In2Te5(I) (Cc) / r2SCAN+rVV10 and r2SCAN / elastic modulus c46: -0.2 GPa